Within RPBE//r²SCAN+rVV10, the etch step (*Si)(*SiH)2Si(NH2) + HCl(g) → (*Si)(*SiH)SiCl(NH2) + *SiH2 (HCl breaking the Si-Si chain bond) on Si(110):H (1 H per top Si) (1.25 nm² slab model) (remark: r2SCAN+rVV10 missed its lab check on barriers) is found to have an activation energy Ea with respect to the adsorbed reactant state of 1.84 eV, a transition state energy ETS referenced to the free reactants of 1.68 eV and an Ea,rev of 0.33 eV.

Within RPBE//r²SCAN+rVV10, the etch step (*O)2SiF2 + HF(g) → (*O)SiF3 + *OH (HF breaking the Si-O back bond; once the site has reacted with 1 HF) on amorphous SiO2 with 1.4 free OH per nm² (at the Si that starts bonded to F at 1.58, F at 1.58, O at 1.59 and O at 1.61 Å, whose 1.59 Å bond breaks, 1.45 nm² cell) (remark: r2SCAN+rVV10 missed its lab check on barriers; one patch of a glass that a learned potential made; one site of one small amorphous model; the surface is metastable, as it has a lower form) is found to have an activation energy Ea with respect to the adsorbed reactant state of 1.09 eV, a transition state energy ETS referenced to the free reactants of 1.13 eV and an overall barrier height (largest energy of any state relative to any preceding state) of 1.13 eV.

Within HSE06-D3(BJ)//r²SCAN+rVV10, the etch step (*N)2(*NH)SiF + H2O(g) → (*N)2SiF(OH)···*NH2 (H2O adding across the Si-N back bond (to *NH)) on amorphous Si3N4 functionalized with NH2 (4.3/nm²) and NH (4.3/nm²) (initial d(Si–F) = 1.61 Å and d(Si–N) = 1.70, 1.78, 1.82 Å at the reacting Si, cell area 1.16 nm²) (remark: r2SCAN+rVV10 missed its lab check on barriers; its edge-sharing tetrahedra may be unusually reactive; one patch of a glass that a learned potential made; one site of one small amorphous model; the surface is metastable, as it has a lower form) is found to have an activation energy Ea with respect to the adsorbed reactant state of 2.34 eV and a transition state energy ETS referenced to the free reactants of 1.67 eV.

The reaction SnH2* → Sn* + H2(g) (elimination from an adsorbed fragment; the group's H leaves with one of its own H atoms) bridging neighbouring atoms of two dimers in one row (Ge and Ge) on otherwise H-terminated Ge(001)-(2×1) (lateral cell area of 2.56 nm²) was studied in RPBE//r²SCAN+rVV10 (remark: not checked against measurements), where its activation energy barrier (Ea) equals 1.48 eV and its reverse reaction barrier relative to the adsorbed product state equals 1.27 eV.